Calculated properties

According to HSE06 hybrid DFT, an interstitial O atom near the interface of Al2O3 with Al0.25Ga0.75N(0001) (5.4 Å into the Al0.25Ga0.75N from interface 2, the N face, (000-1), of Al0.25Ga0.75N against Al2O3, bonded to 2 Al + 2 Ga at charge +2, bonded to 2 Al + 1 N at charge 0) (remark: one site in one model; a metastable level; includes a wider rearrangement of the stack; the defect moves or rebonds away from this site; this method missed its lab check; includes rebonding) has an ε_vert(+2→+1) − E_VBM(Al0.25Ga0.75N) of 2.52 eV, an E_relax after vertical transition (+2 → +1) of 1.04 eV, an ε_vert(+1→+2) − E_VBM(Al0.25Ga0.75N) of -0.01 eV, an E_relax after vertical transition (+1 → +2) of 1.49 eV and a configuration-coordinate difference ΔQ between the +2 and +1 charge states of 3.4 amu^½ Å.
According to HSE06 hybrid DFT, Al on Si's site near the interface of SiO2 on the polar faces of Al0.25Ga0.75N (5.7 Å into the amorphous SiO2 from interface 2, the N face, (000-1), of Al0.25Ga0.75N against SiO2, at a site bonded to 4 O) (remark: one site in one model; this method missed its lab check) has an ε_vert(0→-1) − E_VBM(Al0.25Ga0.75N) of 2.13 eV, an E_relax after vertical transition (0 → -1) of 1.45 eV and a configuration-coordinate difference ΔQ between the 0 and -1 charge states of 2.9 amu^½ Å.